Calculated properties

Calculations on Zr3Pt4As4 (space group I-42m) with PET-OMat-S (machine-learned potential) yield a mean atomic volume of 21.4 Å³/atom.
With PET-OMat-S (machine-learned potential), we obtain for Mn1 Sb2 Sc3 Zr3 (space group P6̄2m, #189) a mean atomic volume of 22.0 Å³/atom.
Calculations on Ba1 Li2 O4 Sn1 (space group I4̄2m, #121) with DFT-HSE06 yield a mean atomic volume of 14.0 Å³/atom.
Calculations on Au7 Co1 (space group Fm3̄m, #225) with DFT-r2SCAN (remark: not the ground state) yield a mean atomic volume of 17.0 Å³/atom.
Calculations on Y2Ni2In (space group Immm) with DFT-PBEsol yield a mean atomic volume of 19.3 Å³/atom.
With DFT-PBEsol, we obtain for MgPb3S2Se2 (space group R-3m) a mean atomic volume of 24.9 Å³/atom.
With rev-vdW-DF2, we obtain for Pt3TeS3Se2 (space group P3m1) (-3% biaxial strain in the (0001) plane) a mean atomic volume of 19.8 Å³/atom.
With EAM (force field), we obtain for Pt2Cu3 (space group I4/mmm) (remark: doubtful: it relaxed to a cell whose proportions differ from the given one's by over 8%) a mean atomic volume of 12.4 Å³/atom.
With PET-OMAD-S (machine-learned potential), we obtain for Mo1 O12 W3 (space group I4mm, #107) (-1.2% uniaxial strain along [100]) a mean atomic volume of 13.8 Å³/atom.
With PET-MAD-S 1.6 (machine-learned potential), we obtain for CdZn2HgS4 (space group I-4) a mean atomic volume of 22.4 Å³/atom.
Calculations on Cu1 La1 O8 S1 Se1 (space group P3m1, #156) with SevenNet-l3i5 (machine-learned potential) yield a mean atomic volume of 14.5 Å³/atom.
Calculations on Au1 Cl1 S2 (space group C222₁, #20) with PET-OMAD-S+D3(BJ) (machine-learned potential) (remark: doubtful: it relaxed to a cell whose proportions differ from the given one's by over 8%) yield a mean atomic volume of 22.3 Å³/atom.